Calculated properties

formula, functional, result
orthorhombic AlGaN2(010) [wurtzite (10-10)] on top of hexagonal GaN(10-10), r²SCAN+rVV10 with HSE06 band edges, valence offset (film less substrate) -0.434 eV; conduction offset (film less substrate) 0.755 eV
rhombohedral ZnGeO3(0001)/trigonal MgAl2C2(0001), r²SCAN+rVV10, work of separation 1.06 J/m²; shortest distance across 2.12 Å; interface dipole 0.333 eV